| Compound | Symmetry | System | Functional | Result |
|---|---|---|---|---|
| ordered Hg0.375Zn0.625S | Pm, No. 6 | uniaxially strained by +3% along [010] | DFT (LDA) | maximum first-shell bond length around mercury 2.519 angstrom; mean ε_trans -0.999 % |
| HgCd4S2Te3 | Cm, No. 8 | +1% equibiaxial strain in (100) | DFT (PBE) | maximum first-shell bond length around mercury 2.879 angstrom; out-of-plane strain normal to (100) -0.994 % |
| Hg3MgS3Se | Pm, No. 6 | +2% equibiaxial strain in (001) | DFT (PBE) | maximum first-shell bond length around mercury 2.696 angstrom; out-of-plane strain normal to (001) -2.126 % |
| Hg2Cd2SeSTe2 | Pmm2 | -1% biaxial strain in the (001) plane | DFT (LDA) | maximum first-shell bond length around mercury 2.770 angstrom; out-of-plane strain normal to (001) 1.459 % |
| Cd2Hg2STe3 | Pm | -1.2% biaxial strain in the (100) plane | DFT (PBEsol) | maximum first-shell bond length around mercury 2.827 angstrom; out-of-plane strain normal to (100) 1.674 % |
| ordered Hg0.5Zn0.5S | Cm, No. 8 | uniaxially strained by +3% along [010] | DFT (r2SCAN) | maximum first-shell bond length around mercury 2.570 angstrom; mean ε_trans -1.001 % |
| Hg2CdMgTe4 | Pmm2, No. 25 | uniaxially strained by +0.75% along [001] | DFT (r2SCAN) | maximum first-shell bond length around mercury 2.856 angstrom; mean ε_trans -0.298 % |